Calculated properties

crystal  symmetry  method  result
In2N4SiZn  #33  r2SCAN  magnetization M 0.00 Bohr magnetons per atom
K2H2C(CO3)  Cmcm  r2SCAN+rVV10  magnetization M 0.00 Bohr magnetons per atom
Al2STe2  #20  HSE06  calculated E_gap 2.68 eV
YCl2  P63/mmc  r2SCAN+D4  volume 25.9 A^3/atom